Calculated properties

PET-MAD-S 1.6 (machine-learned potential) predicts that the (100) face of TaMoSi (Pnma) (13.6 Å film) has a surface energy per unit area of 3.30 J/m².
GGA-PBEsol gives the (110) face of Sc<sub>4</sub>ZrRu<sub>5</sub> (P4/mmm) (4.5 Å film) a surface energy per unit area of 2.07 J/m².
HSE12s gives the (001) face of SrRh<sub>2</sub>As<sub>2</sub> (P2<sub>1</sub>/c) (16.7 Å film) (remark: doubtful: it includes the strain energy of another functional's geometry) a surface energy per unit area of 0.91 J/m².
WC predicts that the (010) face of SrTlO<sub>2</sub>Br (P2<sub>1</sub>/m) (8.7 Å film) (remark: doubtful: it includes the strain energy of another functional's geometry) has a surface energy per unit area of 0.46 J/m².
r²SCAN predicts that the (010) face of AgCu<sub>3</sub>Au<sub>4</sub>Sn<sub>4</sub> (C2/m) (6.5 Å film) has a surface energy per unit area of 0.67 J/m².
DFT-LDA gives the (110) face of B2 LaTl (8.3 Å film) (remark: doubtful: it includes the strain energy of another functional's geometry) a surface energy per unit area of 0.95 J/m².
SevenNet-l3i5 (machine-learned potential) gives the (100) surface of CsK2AsO4 (I-42m) (9.6 Å film) a surface energy per unit area of 0.33 J/m².
r2SCAN+SOC predicts that the (110) surface of Ru5Pt4 (I4/mmm) (11.5 Å film) (remark: doubtful: it includes the strain energy of another functional's geometry) has a surface energy per unit area of 2.33 J/m².
r²SCAN gives the (11-20) face of ordered YCuGe<sub>0.5</sub>Sn<sub>0.5</sub> (P3m1) (4.4 Å film) a surface energy per unit area of 1.33 J/m².
PET-MAD-S 1.6 (machine-learned potential) predicts that the (001) surface of WPd12 (Im-3) (3.7 Å film) has a surface energy per unit area of 1.97 J/m².
GGA-PBEsol gives the (001) face of Ta<sub>5</sub>Ru<sub>6</sub>Ni (Immm) (12.8 Å film) a surface energy per unit area of 2.81 J/m².
GGA-PBEsol gives the (001) face of MoSi<sub>2</sub>O<sub>6</sub> (C2/c) (4.9 Å film) a surface energy per unit area of 1.84 J/m².
HSE gives the (100) face of SrZn<sub>2</sub>InGa (I4mm) (4.4 Å film) (remark: doubtful: it includes the strain energy of another functional's geometry) a surface energy per unit area of 0.81 J/m².
HSEsol gives the (10-10) face of Ta<sub>2</sub>Fe<sub>3</sub>Ga (P6<sub>3</sub>/mmc) (12.5 Å film) (remark: doubtful: it includes the strain energy of another functional's geometry) a surface energy per unit area of 2.70 J/m².
PET-OMat-S (machine-learned potential) gives the (10-10) face of ordered Mg<sub>0.5</sub>Zn<sub>0.5</sub>HfPt<sub>2</sub> (R-3m) (3.9 Å film) a surface energy per unit area of 1.48 J/m².
r²SCAN gives the (10-10) face of HfPdAs (P-62m) (17.2 Å film) a surface energy per unit area of 1.57 J/m².